DFT results

- double perovskite bismuth nickel manganese oxide (#14): HSE06, on the structure from r2SCAN+U, of the electrons alone, at long wavelengths refractive index in HSE06 2.705, birefringence in HSE06 0.086
- GeAs2Te2Se2 (#166): r2SCAN+D4 formation energy -0.08 eV/atom
- Re2B (#194), (0001)-oriented surface: r²SCAN surface energy 3.06 J/m2
- Cu2ZnS6 (#58), (010)-oriented surface: r2SCAN+rVV10 work function 5.25 eV